First-principles data

isolated Ti⁰–Sr⁰ atom pair, lowest electronic state found, head-on collision, by centre-of-mass energy; scalar-relativistic Hartree-Fock (remark: not checked against measurements); distance of closest approach (at 3 eV): 2.296 Å; distance of closest approach (at 10 eV): 1.755 Å; distance of closest approach (at 30 eV): 1.410 Å; distance of closest approach (at 100 eV): 1.078 Å; distance of closest approach (at 300 eV): 0.819 Å; distance of closest approach (at 1000 eV): 0.567 Å
ordinary Hf–O bond in the vicinity of the interface of amorphous HfO2 on amorphous In2O3, 2.0 Å into the amorphous HfO2 from interface 1, total charge 0, reaction: Hf-O + H2 → Hf-H + H-O; HISS (remark: one path at one site in one model; an end point may not be fully relaxed; the path dips below its end; the products have a lower arrangement; not checked against measurements); energy of the final state relative to the neutral site alone and H2 in the gas: 1.16 eV
SiH(SiH3)2-H + F⁻ (aqueous Si-H cleavage, Si cluster model), 3 further explicit waters, etchant at 1 mol/L, associative path; r2SCAN-D4/SMD//B3LYP-D4 (remark: this method missed its lab check; the change with temperature is unreliable); log10 of the Eyring rate per bond in s⁻¹ (80 °C, 1 mol/L of etchant): -3.4
CN on Ti5Si3(0001) with mixed Si/Ti termination, 1.44 nm² cell; optB88-vdW//rev-vdW-DF2 (remark: not checked against measurements; the surface itself rearranges; at best metastable in rev-vdW-DF2; its magnetic state may differ from rev-vdW-DF2's); mean formation energy per adsorbate (6.9 per nm², against CH4(g), NH3(g) and H2(g)): 1.60 eV; mean formation energy per adsorbate (8.3 per nm², against CH4(g), NH3(g) and H2(g)): 1.74 eV
clean W(110) surface, reaction [C2H5O]* + Mo(NtBu)2(NMe2)2 → NMe2* + [C2H5O]Mo(NtBu)2(NMe2) (Mo(NtBu)2(NMe2)2 = bis(tert-butylimido)bis(dimethylamido)molybdenum) at a full inhibitor layer of ethanol (bound by EtOH → C2H5O* + ½ H2; 6.7 per nm²), 1.48 nm² cell; rev-vdW-DF2//r2SCAN+rVV10 (remark: not checked against measurements; a higher saddle may lie on the way; an inhibitor lifts off the surface, over an unknown barrier; from a constrained structure, not a true saddle); transition-state energy (relative to the separated reactants): 2.19 eV; activation barrier (from the adsorbed state): 2.90 eV
MgO, Au-on-Mg substitution (Au_Mg), charge -1, no free-carrier scattering, 1e20 defects/cm³; r2SCAN + T-matrix and Boltzmann transport (remark: this method missed its lab check on dopants that give free carriers; the defect's scattering is probably a little low; may not be converged in the phonon mesh); lattice thermal conductivity at 300 K (with only the defect's force-constant change): 39.8 W/(m K)
bis(N,N'-diisopropylacetamidinato)nickel adsorbed on bare Cu(111), coverage 0.67 per nm², intact; r2SCAN+rVV10; deformation energy of the surface: 0.34 eV; deformation energy of the adsorbate: 1.64 eV; interaction energy of the deformed adsorbate and surface: -4.17 eV; nonlocal dispersion term of the adsorption energy: -1.63 eV
PbTe [Fm-3m], slip by 1/2[1-10] on (110); r²SCAN; slip vector length: 4.621 Å
gas-phase reaction Hf(N(CH3)2)3Cp + C6H5OH → Hf(OC6H5)(N(CH3)2)2Cp + HN(CH3)2, second reactant: a molecular model of a phenolic hydroxyl; surface modeled: an oxidised carbon mask, or a resist; ωB97X-D3(BJ); Hf-O distance (new bond in the first product): 1.99 Å; Hf-O Mayer bond order (new bond in the first product): 0.92; Hirshfeld charge on the Hf in the first product: 0.65 e; H-N distance (new bond in the second product): 1.01 Å; H-N Mayer bond order (new bond in the second product): 0.98
dried amorphous SiO2 with 1.4 × 10¹⁴ free OH/cm² and strained, exposed surface Si, reaction SiCl4 → SiCl3* + Cl*, 1.45 nm² cell; rev-vdW-DF2//r2SCAN+rVV10 (remark: r2SCAN+rVV10 missed its lab check on barriers; one patch of a glass that a learned potential made; the slab has a lower form); activation barrier (from the adsorbed state): 0.98 eV; transition-state energy (relative to the separated reactants): 0.50 eV
gas-phase negative ion formation via e⁻ + CF3CF2CHF2 → CF3CF2CHF⁻ + F, parent molecule: 1,1,1,2,2,3,3-heptafluoropropane; r2SCAN-D4//ωB97X-D3(BJ) (remark: not checked against measurements); thermochemical threshold energy at 0 K: 3.25 eV
gaseous SnH3Et, name: ethyltrihydridotin; PBE0-D3(BJ)//ωB97X-D3(BJ) (remark: not checked against measurements); vertical ionization energy: 9.81 eV; adiabatic ionization energy (the cation is in loosely held pieces): 8.45 eV